First-principles data

C on O's site with added F near the interface of amorphous HfO2 on amorphous In2O3, 6.4 Å into the amorphous In2O3 from interface 1 | HISS (remark: one site in one model; shallow levels aren't counted; includes a wider rearrangement of the stack) | only stable charge state within the gap of amorphous In2O3: 3 e